| Formula | Symmetry | Theory | a [Å] | c lattice constant [Å] | Crystallographic density D<sub>x</sub> [g/cm3] | ⟨d<sub>NN</sub>⟩ [Å] | Shortest interatomic distance [Å] |
|---|---|---|---|---|---|---|---|
| rhombohedral Mn<sub>3</sub>Ga<sub>4</sub> | R-3m, no. 166 | DFT-r2SCAN | 4.221 | 19.91 | 7.193 | 2.515 | 2.473 |